First-principles data

[optB86b-vdW] tetragonal RuRh₄Al₅ (P4/mmm): electronic density of states near the Fermi level (within about 0.4 eV) = 0.274 states/eV per atom
[HSE06 hybrid DFT] monoclinic ordered Cd₀.₈Hg₀.₂Te(010) surface (Cm), 9.2 Å film: electron affinity χ = 3.74 eV
[DFT-LDA] AgCuHgSiSe4 (I-4), In substituting for Hg, 1 in 4 (remark: doubtful): total spin moment per cell = 0.000 Bohr magnetons, largest atomic spin magnetic moment = 0.000 Bohr magnetons
[N12] InAl3PAs3 (P3m1), (11-20) surface, 4.0 Å film: electron affinity χ = 3.34 eV
[HSE06 hybrid DFT] trigonal InGa₂P₃ (P3m1), neutral H in an interstitial position, 36-atom cell (remark: doubtful: differences from other cells or methods may come from unequal k-meshes, smearings or other settings): calculated widest band gap in the vicinity of the Fermi level = 0.817 eV, total spin moment per cell = 1 Bohr magnetons, largest atomic spin magnetic moment = 0.170 Bohr magnetons
[r2SCAN meta-GGA] Fe2Ir5Ni2 (C2/m), (100) surface, 10.5 Å film (remark: not the ground state): electronic density of states near the Fermi level (within about 0.2 eV) = 0.975 states/eV per atom, spin polarization near the Fermi level = -9.54 %, largest atomic spin magnetic moment = 3.351 Bohr magnetons
[vdW-DF-cx] HfN (P63/mmc) (remark: doubtful): avg. Fermi velocity v_F = 5.360 10⁵ m/s
[optB88-vdW] tetragonal HfZr₂Cu(110) surface (P4/mmm), 8.9 Å film: electronic density of states near the Fermi level (within about 0.2 eV) = 1.316 states/eV per atom
[EV93] monoclinic Mn₃FeP₂ (Pm), Cu atom occupying a Fe lattice site, 1 in 4 (remark: doubtful): electronic density of states near the Fermi level (within about 0.4 eV) = 0.742 states/eV per atom, spin polarization near the Fermi level = 0.10 %, total spin moment per cell = 1.492 Bohr magnetons, largest atomic spin magnetic moment = 3.274 Bohr magnetons
[r2SCAN+SOC] fluorite-type PtAl₂(311) surface, 10.7 Å film (remark: doubtful): electronic density of states near the Fermi level (within about 0.2 eV) = 0.467 states/eV per atom
[GFN1-xTB (tight binding)] trigonal Nb₂WMoSe₈ (P3m1), neutral vacancy on the Se sublattice (site 7 of 8), 36-atom cell (remark: doubtful: it relaxed to a cell whose proportions differ from the given one's by over 8%): electronic density of states near the Fermi level (within about 0.4 eV) = 0.608 states/eV per atom
[r2SCAN meta-GGA] Heusler Co₂MnGa, vanadium atom occupying a Co lattice site, 1 in 16 (remark: doubtful): substitution energy E_sub = 0.31 eV